| compound | symmetry | functional | remark | energy of mixing from Zr3Ti2Ag and Zr3V2Ag in the P4/mmm structure [meV/atom] |
|---|---|---|---|---|
| Ag2Ti3VZr6 | I4mm, tetragonal | GGA-PBEsol | doubtful: the cell and its end members may not have kept one structure | 12.52 |